GdRuO4 (#15) by r²SCAN → V/N 12.3 Å³ per atom
Cu3MgCdIn3Si4S16 (#7) by r²SCAN → V/N 22.2 Å³ per atom